First-principles data

Calculations on a sheet of ZrNI with PBEsol yield an EA of 4.42 eV.

Calculations on a sheet of Pt2SnS2Te3Se (uniaxial strain of +2.4% parallel to the shortest primitive vector, no Poisson relaxation) with vdW-DF-cx (remark: doubtful) yield an EA of 4.24 eV.

Calculations on a sheet of HfSe2 with HSE06 yield an EA of 4.77 eV.

Calculations on a sheet of Sn3ZnO4 with HSE06@PBE (remark: doubtful) yield an EA of 2.55 eV.

With HSE06, we obtain for a sheet of MoTe2 an EA of 3.48 eV.

Calculations on a sheet of PtO2 with optB88-vdW yield an EA of 5.75 eV.

With PBEsol, we obtain for a sheet of GaIn4AlTe3Se3 (in-plane εxx = εyy = +1.5%) (remark: doubtful) an EA of 4.08 eV.

Calculations on a sheet of MoWS3Se (in-plane uniaxial ε = +1.6%, ⊥ shortest lattice translation) with PBEsol (remark: doubtful) yield an EA of 4.15 eV.

With PBE, we obtain for a sheet of SnZrS4 (in-plane εxx = εyy = -1%) an EA of 6.28 eV.

With LDA, we obtain for a sheet of Ga3TeSeS an EA of 3.99 eV.

Calculations on a sheet of Mo4S6TeSe (-1.5% biaxial strain in its plane) with PBEsol (remark: doubtful) yield an EA of 4.40 eV.

With HSE06@PBE, we obtain for a sheet of GeBiInSe4 an EA of 4.84 eV.

Calculations on a sheet of Sb8Se6Te5S (+3% biaxial strain in its plane) with LDA (remark: doubtful) yield an EA of 4.44 eV.

With r2SCAN, we obtain for a sheet of SnHgBr6 an EA of 5.17 eV.

With PBEsol, we obtain for a sheet of In2Ga2SSe3 (+4.8% biaxial strain in its plane) (remark: doubtful) an EA of 4.88 eV.

Calculations on a sheet of PbSe with PBEsol yield an EA of 3.27 eV.

Calculations on a sheet of Sb2SeTe2 (in-plane εxx = εyy = +1.5%) with PBE+D3 (remark: doubtful) yield an EA of 4.93 eV.

With PBE, we obtain for a sheet of GeTaVS6 (+6% uniaxial strain in its plane, at right angles to a shortest lattice vector, other dimensions held) an EA of 5.60 eV.

With HSE06@PBE, we obtain for a sheet of GaIn2Se3 (uniaxial ε = -0.5% along the shortest lattice translation) an EA of 3.82 eV.

Calculations on a sheet of GaS (+3.6% biaxial strain in its plane) with r2SCAN+SOC yield an EA of 4.22 eV.

With PBE, we obtain for a sheet of ScSb3Se2Te4 (in-plane uniaxial ε = +2.4%, ⊥ shortest lattice translation) (remark: doubtful) an EA of 4.14 eV.

Calculations on a sheet of Tl2O (+3% biaxial strain in its plane) with PBEsol yield an EA of 3.91 eV.

With PBEsol, we obtain for a sheet of Zr2S3Se an EA of 5.36 eV.

With PBE, we obtain for a sheet of VSSe (lattice parameters set to MoSSe values) (remark: doubtful) an EA of 5.76 eV.

Calculations on a sheet of BiSbSe3 (in-plane εxx = εyy = +1%) with PBE yield an EA of 5.19 eV.

With revPBE+D3(BJ), we obtain for a sheet of AlBAs2 an EA of 3.33 eV.

With HSE06, we obtain for a sheet of Mo2SeTe3 (+0.5% uniaxial strain along a shortest lattice vector) (remark: doubtful) an EA of 3.85 eV.

Calculations on a sheet of BN with PBE yield an EA of 1.13 eV.

Calculations on a sheet of HfS2 (in-plane εxx = εyy = +1.5%) with HSE06 yield an EA of 4.80 eV.

With HSE06, we obtain for a sheet of NbIrS4 an EA of 4.65 eV.

With r2SCAN, we obtain for a sheet of AuI (remark: doubtful: it relaxed to a cell whose proportions differ from the given one's by over 8%) an EA of 2.94 eV.

With PBEsol, we obtain for a sheet of Ge2SSe (+1% biaxial strain in its plane) an EA of 3.42 eV.